Calculated properties

[r²SCAN shifted to the HSE06 gap] defect chalcopyrite HgAl2S4: index of refraction at 589 nm for light polarized perpendicular to the c-axis = 2.42, refractive index n_c at 589 nm = 2.35
[r²SCAN shifted to the HSE06 gap] TlHgRhF6 (P312): index of refraction at 589 nm for light polarized perpendicular to the c-axis = 1.80, refractive index n_c at 589 nm = 1.70